Calculated properties

We ran r²SCAN on magnesium boron nitride in P4/mmm, #123 and found that its ΔH$_f$ is -0.99 eV atom⁻¹.